First-principles data

| compound | symmetry | system | method | remark | result |
|---|---|---|---|---|---|
| a-Ga-Zn-O (cation ratio Ga:Zn = 2:1) | - | O atom (bonded to 2 Ga and 1 Zn; 3.17 Å from the defect) at an O vacancy (charge 0; the missing O was bonded to 2 Ga and 2 Zn; nearest metals Ga at 1.4 Å, Ga at 1.6 Å, Zn at 2.1 Å, Zn at 2.6 Å and Ga at 3.4 Å) | DFT (r2SCAN) | not checked against measurements; a learned potential made the glass; with the core hole its sign may differ | initial-state O 1s binding energy relative to the average for oxygen in the defect-free film 0.58 eV; initial-state O 1s core-level shift (CLS) from the same atom's binding energy in the pristine structure 0.10 eV |
| clean tungsten (110) surface | - | reaction [C5H7O2]* + Mo(MeCp)(CO)2(NO) → [C5H7O2]Mo(MeCp)(CO)(NO)* + CO (Mo(MeCp)(CO)2(NO) = dicarbonyl(methylcyclopentadienyl)(nitrosyl)molybdenum) at a full inhibitor layer of acetylacetone (enol) (bound by Hacac → C5H7O2* + ½ H2; 2.7 per nm²), surface cell area 1.48 nm², p = 10 Pa | transition-state theory on r2SCAN+rVV10 | not checked against measurements; a spectator ligand has slipped on or left its metal; an unconfirmed saddle; the separated products may be too high; with estimated vibrations | log10 of net reaction events per site per second at 150 °C, disregarding competing reactions -26.1; log10 of net reaction events per site per second at 250 °C, disregarding competing reactions -22.1; log10 of net reaction events per site per second at 350 °C, disregarding competing reactions -19.3 |
| wurtzite Ga0.75Sc0.25N alloyed with B at 4.17% of the cation sites | - | no applied stress, one quasirandom Ga34Sc12B2N48 supercell, single-domain homogeneous reversal by way of the h-BN-type structure | DFT (LDA) | - | spontaneous polarization Ps (half the switched charge along c) 124.3 μC cm⁻² |
| single S dopant replacing a host atom 3.6 Å under the Cu(100) surface | - | - | rev-vdW-DF2 | - | h_S above the clean-surface top atomic plane -3.67 Å; off-centre displacement of the sulfur atom 0.11 Å; d_min(S–Cu) 2.49 Å; Bader net atomic charge Q(S) -0.62 e; maximum host-atom displacement 0.08 Å |
| the aqueous equilibrium [Al(H2O)6]³⁺ + C6H12NO4⁻ ⇌ [Al(C6H13NO4)(OH)(H2O)4]²⁺ + H2O | - | ligand, in any protonation state: bicinate | LC-ωPBE-D3(BJ)/SMD//B3LYP-D4 with no outer waters | the same calculation in ωB97M-V/SMD missed its lab check; the method's mean absolute error on like measurements is 8.8 log units | base-10 logarithm of the binding constant K at 25 °C 20.2 |
| 4H-SiC | P63mc | Cu on Si's site, 4H polytype, charge -1, spin 1, on the hexagonal site of Si, about C3v symmetry, nucleus: Si with 4 C at 1.82 to 1.90 Å, 3.04 Å from the atom with the most spin, mean of 3 alike | DD-PBE0 on HSE06 geometries | not fully relaxed | Voronoi atomic spin population ρ 0.008 electrons |
| bare Mo(110) | - | reaction Mo(NMe2)4 → Mo(NMe2)3* + NMe2* (Mo(NMe2)4 = tetrakis(dimethylamido)molybdenum) at a full inhibitor layer of (dimethylamino)trimethylsilane (bound by SiMe3(NMe2) → SiC5H14N* + ½ H2; 2.0 per nm²), less one molecule per cell,, 1.54 nm² cell | optB88-vdW//r2SCAN+rVV10 | not checked against measurements | ETS − E(separated reactants) -2.71 eV; reaction barrier from the adsorbed state 0.10 eV; change in transition-state energy on inhibition, inhibited minus uninhibited, most favourable site on each surface 1.13 eV; reaction energy from the separated reactants to the adsorbed products -3.22 eV |
| HfCl4 adsorbed on bare Re(0001) | - | coverage 0.95 per nm², intact | rev-vdW-DF2 | - | minimum Hf-Re distance between adsorbate Hf and surface Re 2.71 Å |
| bare Ir(111) | - | F atom (bonded to Ir of the surface) of adsorbed atomic F, coverage 0.98 per nm² | RPBE ΔSCF on r2SCAN+rVV10 geometries | its lab check passed, but had no case like this | F 1s XPS peak position on a Fermi-referenced binding-energy scale calibrated with one measured line 681.89 eV |
| Na + Al system (two neutral atoms in free space) | - | in the lowest electronic state located | scalar-relativistic r2SCAN | - | HOMO energy at 1.4 Å -3.75 eV; HOMO energy at 1.5 Å -3.67 eV; HOMO energy at 1.6 Å -3.59 eV; HOMO energy at 1.8 Å -3.40 eV; HOMO energy at 2 Å -3.52 eV; HOMO energy at 2.2 Å -3.33 eV |
| amorphous InGaZnO4 quenched at 270 K/ps | - | O atom (bonded to 1 In and 3 Zn; 2.80 Å from the defect) at an O vacancy holding two H (charge 0; as two H on metals; the missing O was bonded to 2 In and 2 Zn; nearest metals Zn at 1.8 Å, Zn at 2.0 Å, In at 2.2 Å, Ga at 3.4 Å and Ga at 3.5 Å) | HSE06 on r2SCAN geometries | such values missed their lab check; a learned potential made the glass; includes a lasting rearrangement of the glass; the sign means little, as η is near 1 | ¹⁷O quadrupolar coupling constant C_Q -1.35 MHz |
| Cu_Al in Al3Ta(110) (Al termination, depth 4.0 Å) | - | - | RPBE on rescaled rev-vdW-DF2 geometries | the same calculation in rev-vdW-DF2 missed its lab check on pure metals | reaction energy ΔE for host + Cu(s) → Cu-substituted host + Al(s) 0.60 eV |